According to SevenNet-l3i5 (machine-learned potential), RbCl (Pm-3m) (+2.4% uniaxial strain along [110]) has a strain energy per atom of 0.914 meV atom⁻¹ and a tension-positive uniaxial stress of 0.373 GPa.
According to GFN1-xTB (tight binding), InGa2P3 (Cm, monoclinic) (under uniaxial strain of +2.25% in the [100] direction, other dimensions fixed) has a strain energy per atom of 4.475 meV atom⁻¹ and a tension-positive uniaxial stress of 2.667 GPa.
At the SevenNet-l3i5 (machine-learned potential) level, ordered KTa0.5Nb0.5O3 (R3m, rhombohedral) ((11-20)-plane biaxial strain: -3%) shows a strain energy per atom of 20.86 meV atom⁻¹ and a ⟨σ∥⟩ (tension positive) of -9.365 GPa.
According to GGA-PBE, ordered Ba0.5Sr0.5HfO3 (Fm-3m, cubic) ((111)-plane biaxial strain: -1%) has a strain energy per atom of 2.906 meV atom⁻¹ and a ⟨σ∥⟩ (tension positive) of -3.060 GPa.
At the r²SCAN level, half-Heusler ZrPdSn ((111)-plane biaxial strain: +1.5%) shows a strain energy per atom of 7.026 meV atom⁻¹ and a ⟨σ∥⟩ (tension positive) of 3.450 GPa.
At the GGA-PBE level, B20 CoSi (P2_13, cubic) ((111)-plane biaxial strain: +1%) shows a strain energy per atom of 2.641 meV atom⁻¹ and a ⟨σ∥⟩ (tension positive) of 4.009 GPa.
According to GGA-PBE, a 2D sheet of ordered W0.5Mo0.5SSe (+3.2% uniaxial strain along the shortest lattice vector, other dimensions fixed) has a strain energy per atom of 10.86 meV atom⁻¹ and a uniaxial stress (tension positive) of 3.569 N/m.
At the GFN1-xTB (tight binding) level, ordered BiTe0.25Se0.75 (R-3m, rhombohedral) ((0001)-plane biaxial strain: +1%) (remark: doubtful: it relaxed to a cell whose proportions differ from the given one's by over 8%) shows a strain energy per atom of 1.803 meV atom⁻¹ and a ⟨σ∥⟩ (tension positive) of 1.259 GPa.
According to PET-OMat-S (machine-learned potential), TmNi2B2C (I4/mmm) (+1.5% shear strain between [001] and [100]) has a strain energy per atom of 0.372 meV atom⁻¹ and a shear component of the stress tensor of 0.784 GPa.
According to PET-OMAD-S (machine-learned potential), Sr2HfNbO6 (P4/mmm, tetragonal) (+0.75% [110] uniaxial strain) has a strain energy per atom of 0.711 meV atom⁻¹ and a tension-positive uniaxial stress of 2.291 GPa.
According to rigid-ion Morse (force field), Mg2ZnO3 (C2/m) (-2% biaxial strain in the (001) plane) has a strain energy per atom of 8.585 meV atom⁻¹ and a ⟨σ∥⟩ (tension positive) of -7.603 GPa.
At the rev-vdW-DF2 level, GeBi2Sb2Te7 (P-3m1) (-4.5% uniaxial strain along [11-20], other dimensions held) shows a strain energy per atom of 17.52 meV atom⁻¹ and a tension-positive uniaxial stress of -3.968 GPa.
At the PET-OMat-S (machine-learned potential) level, ordered Sn0.5Ge0.5N (Ima2, orthorhombic) ((010)-plane biaxial strain: +1.5%) shows a strain energy per atom of 4.290 meV atom⁻¹ and a ⟨σ∥⟩ (tension positive) of 3.160 GPa.
At the GGA-PBEsol level, MgLaTl (P-62m, hexagonal) (+1.6% [11-20] uniaxial strain) shows a strain energy per atom of 1.539 meV atom⁻¹ and a tension-positive uniaxial stress of 1.071 GPa.
At the GGA-PBEsol level, In2GeSiO7 (Cm, monoclinic) (+1.5% [100] uniaxial strain) shows a strain energy per atom of 0.875 meV atom⁻¹ and a tension-positive uniaxial stress of 1.735 GPa.
At the PBE+D3(BJ) level, ordered SnS1.25Se0.75 (P3m1, trigonal) ((0001)-plane biaxial strain: -1.5%) shows a strain energy per atom of 4.834 meV atom⁻¹ and a ⟨σ∥⟩ (tension positive) of -2.188 GPa.